DFT results

AlCdCuS3 [C222_1, #20] | r2SCAN | highest hole effective mass in any crystal direction: 2.99 m_0 | VB1–VB2 splitting at the VBM: 0.39 eV | minimum splitting between the top two valence bands near the VBM: 0.05 eV | magnitude of the exchange splitting of the valence band edge: 0.00 eV
KHS2O7 [P2_1/c, #14] | r2SCAN | calculated density: 2.38 g/cm^3 | decomposition energy ΔEd (compound minus competing phases): -18 meV atom⁻¹ | atomisation energy per atom: 4.15 eV atom⁻¹
DyPdCd2 [Cmcm], (170) surface | r2SCAN | work function Φ: 3.58 eV
ErNaP2S6 [P-1, #2] | r2SCAN+rVV10 | bulk modulus: 34 GPa